Computed values

| formula | symmetry | case | method | result |
|---|---|---|---|---|
| SO3 | P21/c | +1% biaxial strain in the (001) plane | HSE06+D3(BJ) | calculated smallest direct gap 7.555 eV; median energy of the optical transitions 13.14 eV |
| Cd3Sn2Se2Te3 | #12 | ε_biax = -1.5% in the (001) plane | DFT-r2SCAN | volume 27.5 Å³ per atom |
| cinnabar (mercury(II) sulfide) | #154 | ε_biax = +0.75% in the (11-20) plane | SevenNet-0+D3(BJ) (machine-learned potential) | energy relative to the unstrained cell 0.426 meV/atom; mean in-plane stress, positive in tension 0.377 GPa |
| In7Bi3As2Sb2 | R3m | - | PET-MAD-S 1.6 (machine-learned potential) | formation energy -0.18 eV per atom |